Crystal	Symmetry	Case	Theory	Remark	Result
RhIrNiAl	R3m	-	SevenNet-l3i5 (machine-learned potential)	without LO-TO splitting	top zone-centre optical mode 364 cm-1
ordered HgS₀.₈Se₀.₂	Immm, no. 71	-	LDA	-	lowest zone-center optical phonon frequency (negative if imaginary) -86.64 cm-1
Ge₂Ga₂Se₅	P3̄m1, no. 164	-	LDA	without LO-TO splitting	top zone-centre optical mode 234 cm-1
Cd2SSe	-	sheet	PBEsol	-	average two-dimensional elastic modulus E_2D 63.71 N/m